GGA-PBEsol predicts that LaNiSb (No. 194) has a ΔH<sub>f</sub> of -0.89 eV/atom.